Computed values

TaRuMn2O8 (space group Imm2) / PBE+U / volume: 11.3 Å3/atom